Formula & Space group & Method & Interband contribution to ε$_2$ at 3 eV & Interband contribution to ε$_2$ at 5 eV \\
\hline
CeGeTi & P4/nmm & r²SCAN & 12 & 8.9 \\